r2SCAN+SOC gives electrons in MgGa2SnAs4 (space group I-42m) a Seebeck coefficient S at T = 300 K and doping concentration 1e+18 cm⁻³ of -162 uV/K, a Seebeck coefficient S at T = 300 K and doping concentration 1e+19 cm⁻³ of -53 uV/K and a Seebeck coefficient S at T = 300 K and doping concentration 1e+20 cm⁻³ of -50 uV/K.
r2SCAN+SOC predicts that conduction electrons in In7GeIrO8 (space group F-43m) (remark: The undoped crystal's own electrons and holes change the coefficient by 10 μV/K or more up to 10¹⁸ per cm³ at 900 K, and the second set's often at heavier doping and lower temperature too. Those values hang on the gap, and on giving electrons and holes the same relaxation time. r2SCAN usually makes a gap too narrow. HSE06 gives these bands a gap of 1.29 eV) has a Seebeck coefficient S at T = 600 K and doping concentration 1e+18 cm⁻³ of -325 uV/K, a Seebeck coefficient S at T = 600 K and doping concentration 1e+19 cm⁻³ of -151 uV/K and a Seebeck coefficient S at T = 600 K and doping concentration 1e+20 cm⁻³ of -51 uV/K.
r2SCAN+rVV10 predicts that CsHoZnTe3 (space group Cmcm) has a cesium phonon band centre of 55 cm-1, a holmium phonon band centre of 92 cm-1, a zinc phonon band centre of 128 cm-1 and a tellurium phonon band centre of 101 cm-1.
r²SCAN gives CaBe2N2 (space group I4/mcm) (at 600 K) a lattice contribution to the thermal conductivity along a within one grain of size 100 nm of 9.7 W/m·K, a b-axis lattice thermal conductivity of a single 100 nm grain of 9.7 W/m·K and an intragranular κ_lat along the c axis (grain size 100 nm) of 3.4 W/m·K.